First-principles data

Within HSE06, Ru$_{Hf}$ in monoclinic HfO$_{2}$ (charge -1, spin 1/2, about C1 symmetry, nucleus: Ru with 6 O at 1.99 to 2.23 Å, part of the defect and with the most spin) (remark: transition-metal guests' couplings missed their lab check; the orbital term is left out, and may be large) is found to have a principal ¹⁰¹Ru hyperfine value (smallest in size) of 15.6 MHz, a principal ¹⁰¹Ru hyperfine value (middle in size) of 77.7 MHz, a principal ¹⁰¹Ru hyperfine value (largest in size) of 131 MHz and a core-polarization part of the isotropic ¹⁰¹Ru hyperfine coupling of 22.4 MHz.